r2SCAN+rVV10 run on HfMnIr₂ (space group No. 225) finished: average volume per atom = 16 Å3/atom
DFT (PBEsol) run on LaZnSi (space group No. 187) finished: average volume per atom = 22 Å3/atom
DFT (PBEsol) run on Ti₄CoCu₈Al₃ (space group No. 123), under 16 GPa pressure finished: average volume per atom = 12 Å3/atom
DFT (PBEsol) run on Cs₃RbSe₂ (space group No. 115) finished: average volume per atom = 46 Å3/atom